BEEF-vdW run on ordered SnS1.25Se0.75 in No. 156 (remark: doubtful: it relaxed to a cell whose proportions differ from the given one's by over 8%) finished: E_f = -0.39 eV atom⁻¹
DFT-PBEsol run on LiYAuGa in No. 216 finished: Poisson's ratio (Hill) = 0.425, vL (polycrystal) = 3.286 km/s, isotropic aggregate VS = 1.189 km/s, Debye temperature ΘD from the average sound velocity = 150.7 K